When LiCuCoF6 (Cmm2) is calculated with r2SCAN, the maximum site-projected spin moment is 3.200 Bohr magnetons. We ran revPBE+D3(BJ) on CdS (P63mc) (P63mc starting geometry) and found that its calculated Eg is 1.2 eV. Measurements on CdS (hexagonal (greenockite)) find a band gap of 2.42 eV (direct). When orthorhombic MnAs is calculated with PBEsol (remark: not the ground state; doubtful: it includes the strain energy of another functional's geometry), the heat of formation is -0.2 eV/atom. In experiments on MnAs (P63/mmc), the formation enthalpy is -56.9 kJ/mol, or -0.295 eV/atom (298.15 K). When SrMnPbBi (I4/mmm) is calculated with PBEsol (remark: not the ground state), the calculated Eg is 0.0 eV.